Simulation summary

At the PBEsol+DMFT level, infinite-layer CuSrO<sub>2</sub> (#123) (-3.6% biaxial strain parallel to (100)) shows a largest local d moment surviving at long times in the paramagnet of 0.170 μB, a maximum equal-time d-shell moment of 0.757 μB and a m*/m<sub>band</sub> of 1.657.